crystal, case, theory, remark, ¹⁷O quadrupole coupling constant (C_Q) [MHz]
a-InGaZnO₄ (cooling rate 270 K/ps), "O atom (bonded to 1 In, 1 Ga and 1 Zn; 3.99 Å from the defect) at interstitial H (charge +1; as a hydroxyl; nearest metals Zn at 2.4 Å, Zn at 2.6 Å, In at 2.7 Å, Ga at 3.0 Å and In at 3.0 Å)", HSE06 on r²SCAN geometries, such values missed their lab check; a learned potential made the glass; includes a lasting rearrangement of the glass, 5.38